At the LAK on r2SCAN geometries level, an O atom (bonded to 1 In, 1 Ga and 2 Zn; 3.64 Å from the defect) at an O vacancy holding one H (charge +1; as H on metal; the missing O was bonded to 1 In, 1 Ga and 2 Zn; nearest metals Ga at 2.0 Å, Zn at 2.2 Å, Zn at 2.4 Å, In at 3.0 Å and Ga at 3.1 Å) in amorphous form of InGaZnO₄ (remark: such values missed their lab check; a learned potential made the glass) shows a ¹⁷O NMR quadrupolar coupling parameter C_Q of 3.03 MHz.
According to HSE06, Hg on Si's site in 4H-SiC (space group P63mc) (on the hexagonal site of Si, net spin 1 μB at charge -1 and 0 μB at charge -2) (remark: such values missed their lab check) has a free-to-bound emission linewidth at 0 K (electron capture in charge state -1) of 0.33 eV and a PL FWHM (0 K, hole capture, initial charge -2) of 0.31 eV.
According to HSE06 ΔSCF on r2SCAN+rVV10 geometries, a C atom (in C3H10NSi; bonded to 3 H and Si; one of 3 alike) of reacted SiMe3(NHSiMe3) (split into C3H9Si (on Si) and C3H10NSi (on Si)) on bare Si(100) in the p(2×2) buckled-dimer reconstruction (coverage = 0.85/nm2) (remark: its lab check passed, but had no case like this; other products may be lower) has a C 1s BE (vs. E_vac of the adsorbate-free surface, one-point calibration to experiment) of 288.88 eV.
At the binary-encounter-Bethe (BEB) theory on Hartree-Fock orbitals with an ωB97M-V threshold level, gaseous V(SH) (name: (sulfanyl)vanadium) (remark: not checked against measurements; Hartree-Fock's electronic state may differ from DFT's) shows a Maxwellian electron-impact ionization rate coefficient at Te = 2 eV of 1e-15 m³/s, a Maxwellian electron-impact ionization rate coefficient at Te = 3 eV of 5.1e-15 m³/s, a Maxwellian electron-impact ionization rate coefficient at Te = 5 eV of 2.2e-14 m³/s and a Maxwellian electron-impact ionization rate coefficient at Te = 10 eV of 8.3e-14 m³/s.
At the optB88-vdW//rev-vdW-DF2 level, the surface reaction cyclo[CCCHCHCH]* → CHCHCHCC* on a RuAl(100) surface terminated by Al (remark: the same calculation in rev-vdW-DF2 missed its lab check) shows an intrinsic activation energy of the surface step, from the adsorbed reactant of 1.77 eV.
At the r2SCAN level, interstitial F in amorphous In-Ga-Zn oxide (In:Ga:Zn = 3:2:1) (at a site where it rests at charge -1 as a fluoride ion, with F bonded to Zn at 2.07 Å, Ga at 2.16 Å, In at 2.33 Å, Fermi level at the conduction band minimum, against ½F2) (remark: a learned potential made the glass; not checked against measurements; one site in one model) shows a defect formation energy, q = -1 of -3.02 eV.
According to HSE06-D3(BJ)//r2SCAN+rVV10, the reaction SiCl3* → SiCl2* + Cl* (decomposition of an adsorbed fragment; the group's Cl moves to a surface Si atom that is two bonds from its site, and its Si atom bonds to a surface Ge atom that is two bonds from its site) at the two atoms of one dimer (Si-SiCl3 and Si-Cl) on otherwise adsorbate-free Si₀.₅Ge₀.₅(001) 2×1 surface, epitaxially strained to Si (−2.0%) (2.36 nm² simulation cell) (remark: not checked against measurements; a state with two lone dangling bonds may have a lower, spin-polarized form; one random arrangement of the alloy; the reference surface relaxed to a lower form) has a ΔE_rxn of -0.05 eV.
At the DD-r2SCAN level, a Bi-on-Si substitution in beta-silicon nitride (total magnetization (μB): 1 for q = 0, 0 for q = -1, metastable minimum for q = -1) (remark: one charge is never the lowest (negative U); such values missed their lab check) shows an Eem^vert (e⁻ capture, initial q = 0) of 2.69 eV, a vertical photoionisation energy for electron release from charge state -1 of 4.53 eV, an Eem for hole capture at q = -1 (vertical, if radiative) of 2.42 eV and a vertical hole photoionization energy of the defect in charge state 0 of 4.26 eV.
According to r2SCAN+rVV10, the reaction Si-O + NH3 → Si-NH2 + H-O of one molecule with one Si-O bond in amorphous SiO2 with one OH group to six Si (modelled as Si36O75H6) (at one 1.61 Å bond picked as typical, with the attacked Si bonded to 4 O, and the leaving O to 2 Si at an angle of 156° to the bond) (remark: this method missed its lab check on reaction energies; the glass is a bond-switching model) has a reaction free energy (25 °C, 1 bar of each gas) of 1.56 eV, a reaction free energy (400 °C, 1 bar of each gas) of 2.16 eV and a reaction free energy (900 °C, 1 bar of each gas) of 2.90 eV.
At the HSE06 on r2SCAN geometries level, an O atom (bonded to 3 In; 3.15 Å from the defect) at an O vacancy (charge 0; the missing O was bonded to 4 In; nearest metals In at 2.1 Å, In at 2.2 Å, In at 2.6 Å, In at 2.7 Å and Zn at 3.3 Å) in indium zinc oxide (amorphous, 5 In per 1 Zn) (remark: such values missed their lab check; a learned potential made the glass; the structure isn't a minimum in HSE06) shows a ¹⁷O NMR quadrupolar coupling parameter C_Q of 6.57 MHz.
At the rev-vdW-DF2 level, NiCl₂* -> NiCl* + Cl* on δ-Ni₂Si(100) with Ni termination, in the b < a < c setting (remark: this method puts whole depositions too far uphill) shows a ΔrE for separately adsorbed species of -0.18 eV.
At the RPBE level, the asymmetric 82° (-1 3 -2)/(-1 0 1) GB in C54-phase TiSi₂ (axes labelled so that a < b < c) (remark: not checked against measurements; a lower structure may exist) shows an excess energy of the grain boundary per unit area of 0.94 J/m^2.
According to r2SCAN+rVV10, the reaction Al-O + NH3 → Al-NH2 + H-O of one molecule with one Al-O bond in amorphous Zr2Al2O7 (at one 1.85 Å bond picked for a low transition state, with the attacked Al bonded to 5 O, and the leaving O to 1 Al and 3 Zr at angles of 91°, 101° and 110° to the bond, with the molecule beside it, before it reacts) (remark: a learned potential made the glass) has a Bader charge on the attacked Al atom of 2.51 e, a leaving O Bader charge of -1.42 e, a Bader charge of the molecule-derived N of -1.41 e and an atoms-in-molecules (AIM) net charge of the transferred hydrogen of 0.48 e.
According to r2SCAN, an O atom (neighbours Ga at 1.86 Å (which has 4 O), In at 2.08 Å (5 O), In at 2.15 Å (6 O); 2.49 Å from the defect) at interstitial H (charge -1; as H on metal; nearest metals In at 1.8 Å, Ga at 2.0 Å, Ga at 2.6 Å, Zn at 2.8 Å and In at 3.4 Å) in amorphous In-Ga-Zn oxide (In:Ga:Zn = 5:1:3) (remark: such values missed their lab check; a learned potential made the glass; usually not the lowest form at this charge) has a ¹⁷O NMR quadrupolar coupling parameter C_Q of 5.46 MHz and a ηQ of 0.32.
According to HISS, interstitial Ir in monoclinic HfO2 (space group P21/c) (net spin 1 μB at charge +4 and 0 μB at charge +3) (remark: an unsure charge correction; the host also self-traps holes; such barriers missed their lab check, and real ones can be far lower) has a ΔEb for hole capture, q = +3 (classical, from potential energy curves along the configuration coordinate) of 0.02 eV and a Marcus-theory energy barrier to hole capture, initial charge +3 of 0.02 eV.
At the ωB97M-V//ωB97X-D3(BJ) level, the gas-phase dissociative electron attachment e⁻ + HfEtCl → HfEt + Cl⁻ (remark: not checked against measurements; the spin-orbit correction may lower a closed shell slightly too much) shows a thermodynamic energy threshold E_thr at 0 K of 1.68 eV.